{"compound": "intermetallic RhCo₂Cu₂Al", "space_group": "Imm2", "method": "r2SCAN", "ΔEf [eV/atom]": -0.02}
{"compound": "intermetallic TaRu", "space_group": "Cmcm", "method": "MACE-MPA-0 (machine-learned potential)", "ΔEf [eV/atom]": -0.24}
{"compound": "SrAgAl3Ga3", "space_group": "P4mm", "system": "-0.5% biaxial strain in the (100) plane", "method": "HSE06", "remark": "doubtful", "mean density of states in a window of roughly ±0.2 eV centred on EF [states/eV per atom]": 0.235}
{"compound": "BaInAlF₆ (barium indium aluminum fluoride)", "space_group": "P312", "method": "PBEsol", "remark": "doubtful", "hole effective mass (harmonic mean over directions) [m_e]": 1.980}
{"compound": "Be₂SnGeSb₄", "space_group": "I-4", "method": "r2SCAN", "remark": "doubtful: the gap is so narrow that the bands may be inverted", "hole effective mass (harmonic mean over directions) [m_e]": 0.134}
{"compound": "SrPbCl₆ (strontium lead chloride)", "space_group": "R-3m", "method": "LDA", "remark": "doubtful: it includes the strain energy of another functional's geometry", "ΔEf [eV/atom]": -1.44}
{"compound": "defect chalcopyrite mercury gallium telluride", "method": "PBEsol", "V/N [A^3/atom]": 31.3}
{"compound": "barium digermanide", "space_group": "P6/mmm", "method": "PBEsol", "ΔEf [eV/atom]": -0.52}
{"compound": "Ir₂Ga₂Ge (iridium gallium germanide)", "space_group": "P-3m1", "method": "MACE-MPA-0 (machine-learned potential)", "remark": "doubtful: it relaxed to a cell whose proportions differ from the given one's by over 8%", "bulk modulus B0 [GPa]": 172}
{"compound": "sulfur", "space_group": "P3₂21", "system": "under uniaxial strain of +1.5% in the [0001] direction", "method": "HSE06+D3", "lattice constant a [Å]": 8.009, "length of lattice vector c [Å]": 4.391, "crystallographic density Dx [g cm⁻³]": 1.964, "average nearest-neighbour interatomic distance [Å]": 2.048, "minimum first-shell coordination distance d_min of S [Å]": 2.047, "maximum first-shell bond length around sulfur [Å]": 2.051, "lab value": "unstrained S (S8 molecular solid, Fddd): density 2.07 g/cm³ (298 K)"}
{"compound": "LuIn2", "space_group": "P6/mmm", "method": "MACE-MPA-0 (machine-learned potential)", "remark": "without LO-TO splitting", "ω_max(Γ) [cm-1]": 141}
{"compound": "H₄NI", "space_group": "P4/nmm", "method": "LDA", "G_VRH [GPa]": 9.05, "modulus of elasticity (Hill average) [GPa]": 22.54, "stiffness matrix element C11 [GPa]": 28.40, "stiffness matrix element C12 [GPa]": 15.75, "stiffness matrix element C13 [GPa]": 6.03}
{"compound": "intermetallic Au₂InBi₂", "space_group": "P2₁/m", "method": "SevenNet-0 (machine-learned potential)", "remark": "doubtful: it relaxed to a cell whose proportions differ from the given one's by over 8%", "lowest optical phonon frequency at Γ (imaginary shown as negative) [cm-1]": 14.55}
{"compound": "Zr3Ti3CN2", "space_group": "P31m", "method": "r2SCAN", "net magnetic moment μ [μB/atom]": 0.20}
{"compound": "Ti₆MoSb₂ (titanium molybdenum antimonide)", "space_group": "P-62m", "method": "AM05", "mean density of states in a window of roughly ±0.2 eV centred on EF [states/eV per atom]": 0.955}
{"compound": "Y₅Ga₃N₈ (yttrium gallium nitride)", "space_group": "C222", "method": "PET-OMat-S (machine-learned potential)", "remark": "without LO-TO splitting", "ω_max(Γ) [cm-1]": 659}
{"compound": "SrLu₂HfO₆ (strontium lutetium hafnium oxide)", "space_group": "R-3", "system": "using the SrLa₂HfO₆ cell parameters", "method": "LAK", "hole effective mass (harmonic mean over directions) [m_e]": 1.540}
{"compound": "Cd₂Hg₂Te₃S", "space_group": "P1", "method": "HSE06", "maximum first-shell bond length around tellurium [Å]": 2.854}
{"compound": "InAlTe2", "space_group": "Cm", "system": "+1.5% uniaxial strain along [100]", "method": "GAM", "remark": "doubtful: it relaxed to a cell whose proportions differ from the given one's by over 8%", "elastic strain energy [meV per atom]": 0.692, "σ (uniaxial, tension positive) [GPa]": 0.388}
{"compound": "C₄H₁₀O", "space_group": "P1", "system": "external pressure of 1.5 GPa", "method": "DD-PBE0", "computed Eg (direct) [eV]": 10.11}
{"compound": "intermetallic TiCo₂PtAl₂", "space_group": "Amm2", "method": "PBEsol", "ΔEf [eV/atom]": -0.69}
{"compound": "C₃H₆NSb", "space_group": "C2/c", "system": "external pressure of 3 GPa", "method": "rVV10", "computed Eg (direct) [eV]": 3.214}
{"compound": "Ca4AgTiN2", "space_group": "Amm2", "method": "MACE-MPA-0 (machine-learned potential)", "ΔEf [eV/atom]": -0.37}
{"compound": "MoFe₃B₄ (molybdenum iron boride)", "space_group": "Cc", "method": "MACE-MPA-0 (machine-learned potential)", "ΔEf [eV/atom]": -0.35}
{"compound": "ordered Al₀.₈Ga₀.₂Sb", "space_group": "I-4", "method": "PBEsol+D3", "remark": "doubtful", "electron band mass [m_e]": 0.29}
{"compound": "intermetallic NbRu₄Mo", "space_group": "C2/m", "method": "r2SCAN", "mean density of states in a window of roughly ±0.2 eV centred on EF [states/eV per atom]": 1.142, "G_VRH [GPa]": 82.92, "modulus of elasticity (Hill average) [GPa]": 225.9, "Voigt-Reuss-Hill Poisson ratio ν_VRH": 0.362, "longitudinal sound velocity vl (polycrystalline) [km s⁻¹]": 5.886, "speed of sound (shear waves, polycrystal) [km s⁻¹]": 2.736}
{"compound": "In₂ZrSe₃ (indium zirconium selenide)", "space_group": "P2₁/m", "system": "-2.4% (010) biaxial strain", "method": "rev-vdW-DF2", "elastic strain energy [meV per atom]": 6.575, "half-trace of the in-plane stress tensor (compression negative) [GPa]": -1.658}
{"compound": "Ba2SrCl6", "space_group": "P-62m", "method": "r2SCAN", "electron band mass [m_e]": 0.59}
{"compound": "C₁₂H₁₆CdN₂Te₈", "space_group": "C2/m", "method": "rVV10", "remark": "without LO-TO splitting", "ω_max(Γ) [cm-1]": 3115}
{"compound": "YMnC", "space_group": "P42/mmc", "method": "LDA", "remark": "not the ground state; doubtful: it includes the strain energy of another functional's geometry", "ΔEf [eV/atom]": -0.06}
{"compound": "intermetallic Ir₆NiRu", "space_group": "Cmmm", "method": "PBEsol", "V/N [A^3/atom]": 13.6}
{"compound": "intermetallic Ti₅Ag₃", "space_group": "P4/mmm", "method": "PBEsol+SOC", "net magnetic moment μ [μB/atom]": 0.08}